First-principles data

At the DFT-PBEsol level, a neutral Sr interstitial in Ga4O7Sr (space group #31) (48-site supercell, all Δμ = 0 relative to the elemental phases) shows an E_f of -0.35 eV. According to DFT-r2SCAN, a neutral vacancy on the As sublattice in wurtzite aluminum arsenide (space group #186) (As-rich case, periodic cell with 48 atoms) has an E_f of 4.67 eV. According to DFT (LDA), a neutral Ir-on-Sc antisite defect (11-fold site) in Co2IrSc4 (space group #166) (28-site supercell, all Δμ = 0 relative to the elemental phases) (remark: doubtful: it includes the strain energy of another functional's geometry) has an E_f of 0.58 eV. According to PET-OMat-S (machine-learned potential), a neutral Se vacancy (site 1 of 4) in Mg2Pb5Se7 (space group P-1) (28-atom cell, from the pure elements) has an E_f of 2.29 eV. According to MS1, a neutral vacancy on the S sublattice (site 2 of 4) in PbS4Sn3 (space group #6) (32-site supercell, all Δμ = 0 relative to the elemental phases) (remark: doubtful: it includes the strain energy of another functional's geometry) has an E_f of 1.81 eV. According to DFT-PBEsol, a neutral vacancy on the Al sublattice (site 2 of 4) in Al7GaP8 (space group #111) (64-site supercell, all Δμ = 0 relative to the elemental phases) has an E_f of 5.19 eV. At the DFT-r2SCAN level, a neutral Sr vacancy in SrNi3Si2 (space group P63/mmc) (36-atom cell, from the pure elements) shows an E_f of 3.22 eV. At the PET-MAD-S 1.6 (machine-learned potential) level, a neutral vacancy on the Cd sublattice (next to 3 S and 1 Te) in Cd2Hg3STe4 (space group #8) (30-site supercell, all Δμ = 0 relative to the elemental phases) shows an E_f of 2.59 eV. According to DFT-PBEsol, a neutral vacancy on the Zr sublattice in Mo2N6V3Zr (space group #156) (48-site supercell, all Δμ = 0 relative to the elemental phases) has an E_f of 2.46 eV. According to DFT (LDA), neutral interstitial O in AuCuSi (space group #216) (24-site supercell, all Δμ = 0 relative to the elemental phases) (remark: doubtful: it includes the strain energy of another functional's geometry) has an E_f of -1.96 eV. According to PET-MAD-S 1.6 (machine-learned potential), neutral interstitial Li in Al4AsN2P (space group #156) (32-site supercell, all Δμ = 0 relative to the elemental phases) has an E_f of 0.12 eV. According to r²SCAN+D3(BJ), a neutral vacancy on the O sublattice (5-fold site) in BiC2O3 (space group #12) (36-site supercell, all Δμ = 0 relative to the elemental phases) has an E_f of 3.88 eV. At the DFT-HSE06 level, a neutral vacancy on the vanadium sublattice (next to 7 V and 1 Zn) in V7Zn (space group #166) (Zn-rich case, periodic cell with 32 atoms) (remark: doubtful: it includes the strain energy of another functional's geometry) shows an E_f of 2.35 eV. At the HSE06+D3(BJ) level, a neutral vacancy on the Se sublattice (site 3 of 4) in MoS2Se2V (space group #6) (24-site supercell, all Δμ = 0 relative to the elemental phases) (remark: doubtful: it includes the strain energy of another functional's geometry) shows an E_f of 2.61 eV. At the DFT-PBEsol level, neutral interstitial B in Pd4Si2Sr (space group #136) (28-site supercell, all Δμ = 0 relative to the elemental phases) shows an E_f of 1.22 eV. At the PET-MAD-S 1.6 (machine-learned potential) level, a neutral Zr-on-Pt antisite defect in Pt3Ti2Zr3 (space group #193) (32-site supercell, all Δμ = 0 relative to the elemental phases) shows an E_f of 3.61 eV. At the DFT-r2SCAN level, a neutral Sn-on-Zn antisite defect (site 1 of 2) in N4SiSnZn2 (space group #82) (40-site supercell, all Δμ = 0 relative to the elemental phases) shows an E_f of 3.89 eV. At the MACE-MPA-0 (machine-learned potential) level, a neutral As-on-Pd antisite (12-fold site) in ZrPd5As (space group P4/mmm) (28-atom cell, from the pure elements) shows an E_f of 1.12 eV. At the DFT-HSE06 level, a neutral C interstitial in HfRuGa5 (space group P4/mmm) (28-atom cell, from the pure elements) (remark: doubtful: it includes the strain energy of another functional's geometry) shows an E_f of 1.59 eV. At the r²SCAN+rVV10 level, a neutral Zn-on-Pd antisite defect in NiPdSrZn (space group #160) (32-site supercell, all Δμ = 0 relative to the elemental phases) shows an E_f of 0.51 eV. At the DFT-HSE06 level, a neutral vacancy on the Cs sublattice in Dion–Jacobson layered perovskite BiCsNb2O7 (44-site supercell, all Δμ = 0 relative to the elemental phases) shows an E_f of 5.21 eV. At the DFT-r2SCAN level, a neutral H interstitial in Ba2Au3Cu (space group Fmmm) (36-atom cell, from the pure elements) shows an E_f of -0.11 eV. According to DFT-r2SCAN, a neutral O vacancy in Fr2MoOCl5 (space group I4mm) (36-atom cell, from the pure elements) has an E_f of 3.19 eV. At the SevenNet-0 (machine-learned potential) level, a neutral vacancy on the Al sublattice in AlInO2 (space group #166) (28-site supercell, all Δμ = 0 relative to the elemental phases) shows an E_f of 7.90 eV.